Calculated properties

## Mo4Nb in R-3m, (10-17) surface
DFT-r2SCAN results
surface energy: 3.25 J m⁻²

## SnCdP2 chalcopyrite, (100) surface
r²SCAN+rVV10 results
surface energy: 0.85 J m⁻²

## double perovskite RhZnLa2O6, (100) surface
DFT-r2SCAN results
surface energy: 1.36 J m⁻²

## ZnCd2Se2S in Imm2, (100) surface
r²SCAN+rVV10 results
surface energy: 0.49 J m⁻²

## Pt6Si5 in P21/m, (103) surface
DFT-r2SCAN results
surface energy: 1.57 J m⁻²

## ScMg2SbO6 in R3, (11-26) surface
DFT-r2SCAN results
surface energy: 1.76 J m⁻²

## AlZnTa in Amm2, (011) surface
DFT-r2SCAN results
surface energy: 2.18 J m⁻²

## Sc5NCl8 in C2/m, (100) surface
DFT-r2SCAN results
surface energy: 0.12 J m⁻²

## In2Ba2Se5 in Pbca, (110) surface
DFT-r2SCAN results
surface energy: 0.47 J m⁻²

## Al2CdO4 in R-3, (10-10) surface
DFT-r2SCAN results
surface energy: 1.38 J m⁻²

## Mn3Fe in Immm, (001) surface
DFT-r2SCAN results
surface energy: 2.14 J m⁻²

## Zn5Au5Sr2 in Cmmm, (201) surface
DFT-r2SCAN results
surface energy: 0.88 J m⁻²

## BiSb2Te4 in R-3m, (0001) surface
r²SCAN+rVV10 results
surface energy: 0.19 J m⁻²

## Bi2CdSr in I4/mmm, (118) surface
DFT-r2SCAN results
surface energy: 0.50 J m⁻²

## bismite (Bi2O3), (10-1) surface
DFT-r2SCAN results
surface energy: 0.40 J m⁻²

## HfSc4N4 in R-3m, (10-17) surface
DFT-r2SCAN results
surface energy: 1.57 J m⁻²